Computed values

compound  space group  case  theory  result
Pb4 S3 Se2 Sn1  No. 139  at 2 GPa  PBEsol  cell volume per atom 25.5 Å3/atom
As1 Cd1 Gd1 O1  No. 129  -  PBEsol  largest atomic spin magnetic moment 6.763 μ_B
ZrMnIr  Imma  -  BLYP  DOS near EF (about ±0.2 eV) 0.995 states/eV per atom; largest atomic spin magnetic moment 2.108 μ_B
Cr1 Mo2 N1 Pd1  No. 123  -  MACE-MPA-0 (machine-learned potential)  cell volume per atom 13.2 Å3/atom